1. Sc₄InAlN₆ (scandium indium aluminum nitride) (Amm2): PBEsol (remark: doubtful) direction-averaged hole mass mh (harmonic mean) 0.339 m_0
2. MgZn3Se2Te2 (P3m1), -3.6% biaxial strain in the (0001) plane, other dimensions held: GW (G₀W₀@r2SCAN) calculated minimum direct band gap 2.117 eV